First-principles data

tetragonal Ir₂NbGe₂ [I4/mmm, no. 139], using the Co₂NbGe₂ cell parameters / r²SCAN / D(E) averaged from about 0.2 eV below to about 0.2 eV above E_F: 0.404 states/eV per atom
rhombohedral HgGa₄P₄Te [R3m, no. 160] / MACE-MPA-0 (machine-learned potential) / formation energy: -0.31 eV/atom